Simulation summary

formula  space group  case  theory  adsorption energy of H by a learned potential, on a structure that it relaxed and DFT didn't [eV]
Ta4CN  C2/m  (111) surface  learned potential, on a structure that it relaxed and DFT didn't  -1.09